[HISS] VPd3 (Pm-3m), Cd substituting for V, 1 in 8 (remark: doubtful): net spin moment of the cell = 21.32 μB
[r²SCAN] Sc₂Pt₄AlGe (Amm2), neutral missing Pt atom (next to 1 Al, 2 Ge, 4 Pt and 4 Sc), 24-atom cell, chemical potentials of the pure elements: formation energy = 2.2 eV